Calculated properties

Within hybrid DFT (HSE06), Ir on the Mg site (Ir_Mg) in sellaite (MgF2) is found to have an Ir–F nearest-neighbour bond length for charge +2 of 1.90 Å, an iridium displacement from the lattice site in the +2 charge state of 0.00 Å, an Ir–F nearest-neighbour bond length for charge +1 of 2.00 Å, an iridium displacement from the lattice site in the +1 charge state of 0.00 Å, an Ir–F nearest-neighbour bond length for charge 0 of 2.04 Å and an iridium displacement from the lattice site in the 0 charge state of 0.01 Å.